Al3As2Sb (I-4m2), +1% biaxial strain in the (001) plane; DFT (PBEsol) (remark: doubtful); mean electronic relative permittivity 11.09; long-wavelength refractive index (mean over directions) 3.329
AlGaP2 (P3m1), at 0.5 GPa; PBEsol+D3(BJ); mean electronic relative permittivity 9.437
rock-salt CaO (Fm-3m); DFT (PBE); mean electronic relative permittivity 3.782; vs experimental value: electronic permittivity = 3.28 (NaCl type)
wurtzite indium phosphide; DFT (PBEsol) (remark: doubtful); mean electronic relative permittivity 11.53; vs experimental value: InP (cubic, F-43m): electronic permittivity = 9.52